First-principles data

optB86b-vdW predicts that rubidium silver bismuth chloride (Rb2AgBiCl6) (space group Fm-3m, cubic) has a mass density of 3.81 g cm⁻³ and an energy relative to competing phases of 32 meV/atom. r2SCAN gives Mg3TaIr4 (space group P4/mmm) a mass density of 14.16 g cm⁻³, an energy relative to competing phases of -30 meV/atom, a cohesive energy (E_coh) of 5.82 eV atom⁻¹ and a DOS at E_F of 0.22 per eV per atom. When Cu2CdGeTe4 (I-42m) is measured, the density is 6.05 g/cm³ (tetragonal). r2SCAN+rVV10 gives stannite-type Cu2CdGeTe4 a mass density of 6.06 g cm⁻³, an energy relative to competing phases of 13 meV/atom and a cohesive energy (E_coh) of 3.16 eV atom⁻¹. r2SCAN+rVV10 predicts that Ga2AsSe (space group P4/mmm) has a mass density of 6.33 g cm⁻³, an energy relative to competing phases of 275 meV/atom, a cohesive energy (E_coh) of 3.24 eV atom⁻¹ and a DOS at E_F of 0.22 per eV per atom. r2SCAN+rVV10 gives Na3WN3 (space group Cc, monoclinic) a mass density of 4.66 g cm⁻³, an energy relative to competing phases of -60 meV/atom and a cohesive energy (E_coh) of 4.36 eV atom⁻¹. r2SCAN predicts that NpNi4As2 (space group P42/mnm, tetragonal) has a mass density of 10.41 g cm⁻³, an energy relative to competing phases of 14 meV/atom, a cohesive energy (E_coh) of 4.66 eV atom⁻¹ and a DOS at E_F of 0.74 per eV per atom. r2SCAN gives Ti5Zn2Al (space group I4/mmm, tetragonal) a mass density of 5.13 g cm⁻³, an energy relative to competing phases of 13 meV/atom, a cohesive energy (E_coh) of 4.00 eV atom⁻¹ and a DOS at E_F of 0.63 per eV per atom. PBEsol predicts that Ti47ReIn16 (space group Cm, monoclinic) has a mass density of 6.38 g cm⁻³, an energy relative to competing phases of 14 meV/atom and a DOS at E_F of 0.71 per eV per atom.